DFT results

We ran DFT (PBEsol) on Tl2CO3 (P63/mcm) and found that its volume is 16.3 Å³ per atom.

We ran DFT (PBE) on thortveitite-type Mg2As2O7 (under biaxial strain of +3% in the (010) plane, other dimensions fixed) and found that its calculated band gap is 2.87 eV.

We ran DFT (PBE) on TaNbP2 (Cm) and found that its volume is 15.9 Å³ per atom.

When ScGeBi3Se7 (P3m1) is calculated with r2SCAN+rVV10, the electron effective mass is 0.20 electron masses.

We ran WC on TiSi2O6 (C2) (on the lattice of Si2GeO6) (remark: doubtful) and found that its electron effective mass is 4.46 electron masses.

We ran optB86b-vdW on ReSTe (P-6m2) and found that its density of states within about 0.2 eV of the Fermi level is 0.882 states/eV per atom.

When YTaO4 (P21) (under biaxial strain of +2% in the (001) plane, other dimensions fixed) is calculated with DFT (PBEsol), the mean distance to the nearest neighbour is 2.046 Å, the shortest distance from Ta to its first shell of neighbours is 1.966 Å and the longest distance from Ta to its first shell of neighbours is 2.208 Å.

When In3GaSe2S2 (P3m1) (-4.5% biaxial strain in the (0001) plane) is calculated with PBE+D3(BJ), the strain normal to the (0001) plane is 2.546 %.

When a 2D sheet of PbO is calculated with HSE06@PBE, the calculated band gap is 3.36 eV.

We ran DFT-LDA on Zr12MnCoTe4 (P-62m) and found that its lattice constant a is 7.680 Å, its lattice constant c is 7.072 Å, its density is 7.901 g/cm³, its mean distance to the nearest neighbour is 2.760 Å, its shortest distance from Mn to its first shell of neighbours is 2.549 Å and its longest distance from Mn to its first shell of neighbours is 2.549 Å.

We ran DFT (PBE) on FeRhPdNi (Pmmm) and found that its magnetic moment is 1.17 μB per atom.

When SiGe (P-6m2) (at 1.5 GPa) is calculated with DFT (PBE) (remark: doubtful: the gap is so narrow that the bands may be crossed or inverted), the calculated band gap is 0.13 eV. In experiments on Si0.5Ge0.5 (alloy, amorphous), the optical gap is 1.45 eV (film, hydrogenated a-Si,Ge:H, about 50 at.% Ge, glow discharge, Tauc plot).

We ran HSE06@PBE on tetragonal CaC2 and found that its calculated smallest direct gap is 3.753 eV.

When ScGaAl2N4 (Pm) is calculated with DFT (PBEsol) (remark: doubtful), the hole mass (harmonic mean over directions) is 1.481 m_e.

We ran PET-OMat-S (machine-learned potential) on cristobalite-type BAsO4 and found that its elastic constant C44 is 56.25 GPa, its Poisson's ratio (Hill average) is 0.176, its longitudinal speed of sound in a polycrystal is 5.660 km/s, its transverse speed of sound in a polycrystal is 3.550 km/s and its elastic Debye temperature is 508.0 K.

When SnF4 (I4/mmm) is calculated with HSE06@PBE, the calculated smallest direct gap is 5.688 eV.

We ran revPBE on IrCoAl2 (I4/mmm) and found that its volume is 13.0 Å³ per atom.

We ran DFT (PBE) on In2AlGaAs4 (Pm) and found that its formation energy is -0.30 eV per atom.

We ran PET-OMat-S (machine-learned potential) on RuNiAl2 (P4/mmm) (ε_biax = +2% in the (001) plane) and found that its energy relative to the unstrained cell is 9.675 meV/atom and its mean in-plane stress, positive in tension is 5.972 GPa.

When a 2D sheet of HfSSe (both in-plane lattice constants changed by +1%) is calculated with DFT (PBEsol), the energy relative to the unstrained cell is 2.041 meV/atom and the mean in-plane stress, positive in tension is 0.897 N/m.

When In4GaAlP6 (Cm) (uniaxial strain ε = +3% along [100]) is calculated with DFT (PBEsol), the electron effective mass is 0.08 electron masses.

We ran PBE+D3(BJ) on CdHgBr4 (P-4m2) and found that its calculated smallest direct gap is 1.703 eV.

When WGeSi (I4mm) (ε_biax = +0.5% in the (001) plane) is calculated with revPBE, the volume is 14.8 Å³ per atom.

When ZrTi3Si8 (C222) (+1.5% biaxial strain in the (001) plane) is calculated with DFT (PBE), the volume is 15.2 Å³ per atom.